DFT results

Fe2B(211) grown on CuMnAs(001) | r²SCAN+rVV10 | ideal work of separation: 3.74 J/m² | minimum interfacial distance: 2.10 Å | contact potential difference (CPD): 0.0851 eV
hexagonal BN(0001) grown on Gd3NbO7(111) | r²SCAN+rVV10 | ideal work of separation: 0.670 J/m² | minimum interfacial distance: 1.49 Å | interfacial dipole energy: 1.03 eV
WSi2(001) grown on CdTe(100) | r²SCAN+rVV10 (remark: this method failed a lab check: work of separation) | ideal work of separation: 0.934 J/m²
GaS(0001) grown on InSiTe3(0001) | r²SCAN+rVV10 | ideal work of separation: 0.213 J/m² | minimum interfacial distance: 3.70 Å | interfacial dipole energy: -0.00940 eV
SrZnO2(100) grown on LuNbO4(010) | r²SCAN+rVV10 | ideal work of separation: 1.14 J/m² | minimum interfacial distance: 2.09 Å | interfacial dipole energy: -2.32 eV
Nb4AlC3(0001) grown on PtCoO2(01-12) | r²SCAN+rVV10 | ideal work of separation: 4.06 J/m² | minimum interfacial distance: 2.04 Å | contact potential difference (CPD): -0.508 eV
Ru(10-10) grown on NaMgAs(001) | r²SCAN+rVV10 (remark: this method failed a lab check: work of separation) | ideal work of separation: 1.52 J/m²
Im-3m W(110) on P-1 HfZrO4(101) [baddeleyite (-101)], fit 3 | r²SCAN+rVV10 (remark: this method failed a lab check: work of separation) | ideal work of separation: 1.96 J/m²
P6/mmm YSi2(11-20) on P6422 TaSi2(0001) | r²SCAN+rVV10 | ideal work of separation: 2.80 J/m² | minimum interfacial distance: 2.56 Å | contact potential difference (CPD): -0.442 eV
TaSe3(10-1) grown on CaZn2As2(0001) | r²SCAN+rVV10 (remark: this method failed a lab check: work of separation) | ideal work of separation: 0.421 J/m²
ScPt3(111) grown on CuS(0001) | r²SCAN+rVV10 | ideal work of separation: 2.00 J/m² | minimum interfacial distance: 2.31 Å
Rh(111) on LiF(110) (rock salt structure) | r²SCAN+rVV10 (remark: this method failed a lab check: a work of adhesion's change between two substrates) | ideal work of separation: 0.710 J/m² | work of adhesion Wad (at most 2γ_metal): 0.714 J/m² | wetting angle: 137 degrees
Zr3Ge(100) grown on WC(10-10) | r²SCAN+rVV10 | ideal work of separation: 4.35 J/m² | minimum interfacial distance: 2.07 Å | contact potential difference (CPD): -1.92 eV
CuScO2(11-20) grown on SrHCl(001) | r²SCAN+rVV10 | ideal work of separation: 0.512 J/m² | minimum interfacial distance: 2.56 Å | interfacial dipole energy: -0.395 eV
MgF2(101) grown on InGaN2(110) [wurtzite (10-10)] | r²SCAN+rVV10 | ideal work of separation: 0.665 J/m² | minimum interfacial distance: 2.04 Å | interfacial dipole energy: 0.168 eV
CeO2(111) grown on Ag3AsS4(010) | r²SCAN+rVV10 | ideal work of separation: 0.591 J/m² | minimum interfacial distance: 2.32 Å | interfacial dipole energy: -0.669 eV
BiF3(100) grown on InP(111)A, lattice match 2 | r²SCAN+rVV10 | ideal work of separation: 0.844 J/m² | minimum interfacial distance: 2.15 Å | interfacial dipole energy: 0.230 eV
Ag(111)/Sr-terminated SrHfO3(101) interface | r²SCAN+rVV10 (remark: this method failed a lab check: a work of adhesion's change between two substrates) | ideal work of separation: 0.720 J/m² | work of adhesion Wad (at most 2γ_metal): 0.720 J/m² | wetting angle: 115 degrees
F-43m SiC(100) on Fm-3m SrSe(100) | r²SCAN+rVV10 | ideal work of separation: 1.63 J/m² | minimum interfacial distance: 2.29 Å | interfacial dipole energy: 2.60 eV
monoclinic MoO2(010) grown on YPd3(111) | r²SCAN+rVV10 | ideal work of separation: 2.04 J/m² | minimum interfacial distance: 2.17 Å | contact potential difference (CPD): 0.948 eV
Pnma Ca2Si(100) on I41/amd ZrSiO4(110) | r²SCAN+rVV10 | ideal work of separation: 0.837 J/m² | minimum interfacial distance: 2.23 Å | interfacial dipole energy: -1.34 eV
AgGaS2(101) grown on InGaAs2(100) [zincblende (110)], lattice match 2 | r²SCAN+rVV10 | ideal work of separation: 0.631 J/m² | minimum interfacial distance: 2.30 Å | interfacial dipole energy: 0.744 eV
TmIn3(100) grown on Ta(100) | r²SCAN+rVV10 | ideal work of separation: 3.37 J/m² | minimum interfacial distance: 2.97 Å | contact potential difference (CPD): -0.261 eV
β-W(100) grown on Ta4N5(001) | r²SCAN+rVV10 | ideal work of separation: 3.57 J/m² | minimum interfacial distance: 2.13 Å | contact potential difference (CPD): 2.50 eV
Zn(0001)/N-terminated Ta2N(0001) interface | r²SCAN+rVV10 | ideal work of separation: 0.960 J/m² | work of adhesion Wad (at most 2γ_metal): 0.957 J/m² | interfacial distance: 2.35 Å
P-3m1 MgBr2(0001) on P4/nmm SnO(001) | r²SCAN+rVV10 | ideal work of separation: 0.170 J/m² | minimum interfacial distance: 3.95 Å | interfacial dipole energy: -0.121 eV
PtP2(100) grown on SrTiO3(100) | r²SCAN+rVV10 | ideal work of separation: 1.07 J/m² | minimum interfacial distance: 1.63 Å | interfacial dipole energy: 1.56 eV
RbGeI3(110) grown on CuGaS2(101) | r²SCAN+rVV10 | ideal work of separation: 0.306 J/m² | minimum interfacial distance: 2.67 Å | interfacial dipole energy: -1.12 eV
SrCaSi(001) grown on TaON(100) | r²SCAN+rVV10 | ideal work of separation: 1.35 J/m² | minimum interfacial distance: 1.82 Å | interfacial dipole energy: -3.11 eV
BeTe(110) grown on CdZnTe2(100) [zincblende (110)] | r²SCAN+rVV10 | ideal work of separation: 0.157 J/m² | minimum interfacial distance: 3.84 Å | interfacial dipole energy: -0.101 eV
NaBr(100) grown on InGaO3(11-20) | r²SCAN+rVV10 | ideal work of separation: 0.959 J/m² | minimum interfacial distance: 2.34 Å | interfacial dipole energy: -0.468 eV
In(101) grown on tetragonal YSi2(001) | r²SCAN+rVV10 | ideal work of separation: 1.27 J/m² | minimum interfacial distance: 2.72 Å | contact potential difference (CPD): -0.561 eV